At the vdW-DF3-opt1 level, the (110) surface plane of AuV<sub>8</sub> (space group I4/mmm, tetragonal) (18.8 Å slab) (remark: doubtful: it includes the strain energy of another functional's geometry) shows a γ<sub>surf</sub> of 3.3 J/m^2. According to r²SCAN+D3(BJ)-ATM, the Cl<sub>O</sub> defect (site 2 of 3) in InKGe<sub>2</sub>O<sub>6</sub> (space group C2/c, monoclinic) (1 of 24 replaced) has a calculated maximum bandgap in the neighbourhood of the Fermi energy of 2.929 eV and a calculated occupied-unoccupied gap of 0.000 eV. According to PBEsol, LaYAl2 (space group I4/mmm) has an atomic volume of 24 Å3/atom. At the WC level, AlAg (space group Pmmn, orthorhombic) shows a N(E) within ~0.4 eV of E<sub>F</sub> of 0.251 states/eV per atom. At the MS0 level, a neutral La vacancy in LaN2 (space group I4/mmm) (24-atom cell, La-rich) shows an E<sub>f</sub> of 4.6 eV. According to PBEsol, the Ga<sub>Si</sub> defect in CuRh<sub>2</sub>Si (space group P4/mmm, tetragonal) (1 of 8 replaced) has a N(E) within ~0.4 eV of E<sub>F</sub> of 0.549 states/eV per atom. At the HSE06 level, the (0001) surface plane of Bi<sub>3</sub>Se<sub>3</sub>O (space group P6<sub>3</sub>/m, hexagonal) (12.1 Å slab) shows a calculated band gap E<sub>g</sub> of 0.0 eV. At the r2SCAN level, H substituting for O (site 2 of 2) in Ag3Cd2BiO6 (space group C2/m) (1 in 18) (remark: doubtful: the average over energy may be far from the value at the Fermi level itself, and can even change the other way) shows a N(E) within ~0.4 eV of E<sub>F</sub> of 0.092 states/eV per atom. According to r2SCAN, the (010) surface of Rb2In2As2O (space group C2/m) (10.7 Å film) has a conduction band minimum below the vacuum level of 3.1 eV. According to r2SCAN, the (100) surface plane of Co<sub>3</sub>Fe (space group I4/mmm, tetragonal) (7.0 Å slab) has an E<sub>vac</sub> − E<sub>F</sub> of 4.4 eV. According to HSE06, Ca2MgAg4Al3 (space group P-4m2) has a N(E) within ~0.4 eV of E<sub>F</sub> of 0.405 states/eV per atom. According to r2SCAN, the P<sub>C</sub> defect in SnSi<sub>3</sub>CGe<sub>3</sub> (space group Pmm2, orthorhombic) (1 of 4 replaced) has a lattice parameter along the a axis of 3.870 Å, a lattice parameter b of 7.744 Å, a lattice constant c of 5.330 Å, an average bond length at the dopant site (4 nearest neighbors) of 2.394 Å and a per-atom volume change ΔV/V<sub>0</sub> of 3.025 %. At the r²SCAN+rVV10 level, the Br<sub>O</sub> defect in rutile vanadium dioxide (space group P4<sub>2</sub>/mnm, tetragonal) (1 of 16 replaced) shows a spin polarization near the Fermi level of 98.00 %, a net magnetic moment of the simulation cell (spin only) of 9 Bohr magnetons and a maximum site-projected spin moment of 1.110 Bohr magnetons. At the r²SCAN-L level, Ag substituting for Au (next to 9 Au and 3 Cu) in Au5Cu (space group P-62m) (1 in 30) (remark: doubtful: it includes the strain energy of another functional's geometry) shows an energy of substitution of -0.1 eV. At the HSE06 level, Cd<sub>2</sub>Mg<sub>2</sub>STe<sub>3</sub> (space group Cm, monoclinic) shows an atomic volume of 32 Å3/atom. At the r²SCAN+D3(BJ) level, the (110) surface plane of Ba<sub>4</sub>SbBr<sub>5</sub> (space group C2/m, monoclinic) (19.0 Å slab) shows a valence band maximum below the vacuum level of 4.0 eV. At the HSE06 level, the (100) surface plane of IrBa<sub>2</sub>O<sub>4</sub> (space group I4/mmm, tetragonal) (10.0 Å slab) shows a N(E) within ~0.2 eV of E<sub>F</sub> of 0.305 states/eV per atom. According to rev-vdW-DF2, the Au<sub>Ge</sub> defect in germanium(IV) sulfide (space group P4<sub>2</sub>/nmc, tetragonal) (1 of 8 replaced) has a calculated occupied-unoccupied gap of 0.000 eV. At the vdW-DF-C09 level, the (100) surface of YRuO3 (space group Pnma) (11.6 Å film) (remark: doubtful: it includes the strain energy of another functional's geometry) shows a γ<sub>surf</sub> of 1.9 J/m^2. At the r2SCAN level, the Cd<sub>In</sub> defect in SnIn<sub>2</sub>Te (space group I-42d, tetragonal) (1 of 16 replaced) (remark: doubtful: the moment doesn't fit the electron count, so bands are partly filled on this k-mesh) shows a net magnetic moment of the simulation cell (spin only) of 0.739 Bohr magnetons and a maximum site-projected spin moment of 0.082 Bohr magnetons. According to HSE06, the (110) surface of NaLiZnSe2 (space group C2/m) (3.8 Å film) has a calculated band gap E<sub>g</sub> of 3.5 eV. At the HISS level, the (11-20) surface of ZnMoN2 (space group P63/mmc) (7.2 Å film) shows a conduction band minimum below the vacuum level of 3.4 eV. According to PBEsol, TaNa<sub>2</sub>CsSe<sub>2</sub>S<sub>2</sub> (space group Fmm2, orthorhombic) has a CBM effective mass of 1.00 m_e. According to PBEsol, the (010) surface of SrCaO4 (space group C2/m) (4.7 Å film) has a calculated band gap E<sub>g</sub> of 2.4 eV. At the SG4 level, the neutral Au<sub>Ga</sub> defect (next to 4 Au and 6 Cu) in Ga<sub>4</sub>Cu<sub>7</sub>Au<sub>3</sub> (space group P-1, triclinic) (28-atom simulation cell) shows a N(E) within ~0.4 eV of E<sub>F</sub> of 0.299 states/eV per atom. At the HSE06 level, Mg3Ir2Ag (space group P4/mmm) (remark: doubtful: it includes the strain energy of another functional's geometry) shows a heat of formation of -0.3 eV atom⁻¹. At the LDA level, Pt substituting for Cu in TiCu2Al (space group Fm-3m) (1 in 16) (remark: doubtful: it includes the strain energy of another functional's geometry) shows an energy of substitution of -1.6 eV. According to HSE06, Hf<sub>2</sub>CsBr<sub>9</sub> (space group P2/c, monoclinic) has a lattice parameter along the a axis of 10.60 Å, a lattice parameter b of 7.286 Å, a lattice constant c of 13.53 Å and a cell angle beta (conventional cell) of 114.6 deg. At the SCAN+rVV10 level, the neutral V<sub>Zn</sub> defect (site 2 of 5) in Zn<sub>5</sub>MgO<sub>6</sub> (space group Pm, monoclinic) (24-atom simulation cell) shows a net magnetic moment of the simulation cell (spin only) of 2 Bohr magnetons and a maximum site-projected spin moment of 0.393 Bohr magnetons. At the LDA level, a nanosheet of gallium monochloride (space group C2/m, monoclinic) (layer count 2) shows a CBM effective mass of 0.52 m_e. According to HSE06, the (010) surface plane of V<sub>2</sub>Ga<sub>2</sub>O<sub>7</sub> (space group C2/m, monoclinic) (8.5 Å slab) has a calculated band gap E<sub>g</sub> of 2.1 eV. At the HISS level, Ni<sub>3</sub>Ti<sub>5</sub> (space group P4/mmm, tetragonal) shows a calculated band gap E<sub>g</sub> of 0.0 eV.